formula	symmetry	case	theory	remark	result	experimental value
CaNiPI	R3m	sheet, 1 layer	PET-OMat-S (machine-learned potential)	doubtful: it includes the strain energy of another functional's geometry	E_f -0.77 eV atom⁻¹	-
tantalum tetratelluride	C2/c	titanium atom occupying a tantalum lattice site, substituted fraction x = 1/6	PW91	doubtful: it includes the strain energy of another functional's geometry	substitutional energy -1.00 eV	-
α-MgH2	P42/mnm	-	GGA-PBEsol	-	bulk modulus B 52 GPa	bulk modulus 45 GPa (TiO2 type)
Ge5Si3	Pmm2	As substituting for Ge (next to 4 Ge), 1 in 20	r²SCAN	-	substitutional energy 0.72 eV	-
CdHgZn3S5	R3m	-	Stillinger-Weber (force field)	-	atomic volume 21.7 A^3/atom	-
NaBiSSe(11-20)	R3m	6.1 Å thick film	AM05	-	E_vac − E_VBM 4.41 eV	-
potassium bismuth sulfide	-	(11-20)-cut slab, thickness ≈ 10 Å, Na substituted for the outermost K	HSE06@PBE	-	CBM depth below vacuum 3.48 eV	-
Cs4Sb3AsP2	Cm	-	DFT-LDA	-	hole effective mass m_h* harmonically averaged over directions 0.462 m_e	-
AgCuNiSn	F-43m	-	MACE-MPA-0 (machine-learned potential)	without LO-TO splitting	maximum zone-center phonon frequency (no LO-TO splitting) 161 1/cm	-
rutile germanium dioxide(001)	-	4.3 Å thick film	GGA-PBEsol	-	CBM depth below vacuum 6.34 eV	-
alpha-nickel(II) sulfide(11-20)	-	5.1 Å thick film	r²SCAN	-	DOS within ~0.4 eV of E_F 0.768 states/eV per atom	-
ordered PdSe0.25S1.75	R3	-	r²SCAN	-	E_f -0.28 eV atom⁻¹	-
CoCu3(110)	P4/mmm	7.0 Å thick film	RPBE	-	DOS within ~0.2 eV of E_F 0.655 states/eV per atom; near-E_F spin polarization -57.92 %; largest local magnetic moment (spin contribution) 1.799 μ_B	-
Sc2GaAlN4	Cm	-	r²SCAN	-	theoretical energy gap 1.41 eV	-
ordered GaTe0.5Se0.5	R3m	-	PET-OMat-S+D3(BJ) (machine-learned potential)	-	atomic volume 27.2 A^3/atom	-
SnGeSiN4	P21/m	Ga substituting for Sn, 1 in 4	r²SCAN+rVV10	-	net spin magnetisation per cell 1 μ_B; largest local magnetic moment (spin contribution) 0.246 μ_B	-